- orthorhombic ordered Sn₀.₅Ge₀.₅O₂(001) [Pmmm, no. 47], 9.8 Å film: r2SCAN computed band gap 1.47 eV
- orthorhombic Mn-Fe-Ni compound Mn₂Fe₂Ni₃ [Imm2, no. 44]: PBEsol (remark: doubtful) mean atomic volume 10.3 Å3/atom
- tetragonal Sr-Ti-Pt-Al compound SrTiPt₂Al [I4̄m2, no. 119], neutral Al vacancy defect (Vac_Al), 25-atom cell, from the pure elements: HSE06 (remark: doubtful: it includes the strain energy of another functional's geometry) formation energy E_f 2.41 eV
- CrCu8 [I4/mmm]: PBEsol C13 140.4 GPa, C33 197.4 GPa, C44 89.86 GPa, maximum local spin moment 3.172 μB, ν (Hill average) 0.342, longitudinal acoustic velocity (polycrystalline average) 5.139 km s⁻¹
- Zr3Fe2Au, (101) film, about 9 Å thick (on the ordered crystal's own axes): PBEsol+DMFT largest paramagnetic-state d-shell local moment at long times 0.413 μB, largest instantaneous d-shell moment m_inst 1.775 μB, quasiparticle mass renormalization 1.330
- monoclinic SnGePbSi₅ [Cm, no. 8], neutral Sn-on-Si antisite defect (Sn_Si) (site 3 of 3), 32-atom cell, from the pure elements: r2SCAN formation energy E_f 0.05 eV
- tetragonal BaMgPF(100) [P4/nmm, no. 129], 8.6 Å film: HISS+SOC computed smallest direct gap 2.379 eV
- tetragonal Y-Sc-Zn compound Y₂ScZn(110) [P4mm, no. 99], 12.1 Å film: r2SCAN work function Φ 3.09 eV
- monoclinic Mn₂GeBr₆ [C2/m, no. 12], two-dimensional structure, 2 layers: HSE06 electron affinity χ 3.08 eV
- MgZn3Se2TeS [Cm]: r2SCAN-L formation enthalpy -0.87 eV atom⁻¹
- monoclinic Sc-Ni-In compound ScNi₉In₂ [C2/m, no. 12], substitutional Pb impurity at the In site (Pb_In), 1 in 6: HSE06 (remark: doubtful: the cell isn't fully relaxed) DOS within ~0.4 eV of EF 0.327 states/eV per atom, spin polarisation in the vicinity of the Fermi level -11.00 %, total spin magnetic moment of the cell 18.69 μB, maximum local spin moment 0.883 μB
- orthorhombic strontium platinum antimonide SrPtSb₂ [Cmcm, no. 63]: PET-OMat-S (machine-learned potential) highest Γ-point phonon frequency of the simulation cell 167.5 cm-1